Calculated properties

Within r²SCAN, melt-quenched amorphous Zr50Mo38N12 (remark: a learned potential made the glass; some cells are partly ordered) is found to have a harmonic specific heat at 100 K of 0.180 kJ/(kg K), a harmonic specific heat at 150 K of 0.226 kJ/(kg K), a harmonic specific heat at 200 K of 0.250 kJ/(kg K), a harmonic specific heat at 250 K of 0.265 kJ/(kg K), a harmonic specific heat at 300 K of 0.273 kJ/(kg K) and a harmonic specific heat at 400 K of 0.283 kJ/(kg K).